crystal & space group & system & method & remark & result \\
\hline
FeCoPI & - & free-standing 2D crystal, biaxially strained in plane by +3% & DFT (LDA) & - & density of states within about 0.2 eV of the Fermi energy 0.659 states/eV per atom \\
Ni2Fe & P2/m & +3.6% shear strain between [010] and [001] & DFT-PBEsol & - & density of states within about 0.2 eV of the Fermi energy 0.926 states/eV per atom; spin polarisation of the electronic states near the Fermi level -63.02 %; max. atomic spin moment m$_{s}$ 2.593 Bohr magnetons; total energy per atom referenced to zero strain 3.329 meV per atom; shear stress τ 2.765 GPa \\
Mn$_{2}$Fe$_{3}$Pt$_{2}$Ni & Pmm2, no. 25 & under 9 GPa & DFT-PBEsol & not the ground state; doubtful: it relaxed to a cell whose proportions differ from the given one's by over 8% & density of states within about 0.2 eV of the Fermi energy 1.024 states/eV per atom; spin polarisation of the electronic states near the Fermi level 13.40 %; max. atomic spin moment m$_{s}$ 2.068 Bohr magnetons \\
Ta4NbGa3 & I4/mmm & - & DFT (LDA) & - & density of states within about 0.2 eV of the Fermi energy 0.470 states/eV per atom \\